Simulation summary

With PBEsol, we obtain for tetragonal CaWO₄ (under +2.25% shear between [110] and [001]) a median energy of optical excitations of 8.035 eV, an energy difference ΔE with respect to the unstrained lattice of 0.571 meV/atom and a shear component of the stress tensor of 0.628 GPa.
Calculations on Al₅P₂As₃ [I4̄m2] (under 2 GPa) with r2SCAN yield a median energy of optical excitations of 5.139 eV.
Calculations on anatase TiO₂ [I4₁/amd] with HSE06+BSE yield a median energy of optical excitations of 5.883 eV.
Calculations on AgAlGeS₄ [C2] with PBEsol (remark: doubtful: it relaxed to a cell whose proportions differ from the given one's by over 8%) yield a median energy of optical excitations of 5.419 eV and a ΔE vs. I4̄ order of 41.55 meV/atom.
With rSCAN, we obtain for LiZrPtGa [F-43m] a median energy of optical excitations of 3.306 eV.
Calculations on Ba₃ZnSe₄ [R3̄c] (uniaxial [0001] strain of +1.6%) with r2SCAN yield a median energy of optical excitations of 5.901 eV, an energy difference ΔE with respect to the unstrained lattice of 1.324 meV/atom and a uniaxial stress (+ tensile, − compressive) of 0.849 GPa.
Calculations on LaScOTe₂ [P4/nmm] with TASK yield a median energy of optical excitations of 4.523 eV.
With r2SCAN, we obtain for Rb₂TeO₂F₄ [I4/m] (uniaxial [100] strain of -1.5%) a median energy of optical excitations of 12.83 eV.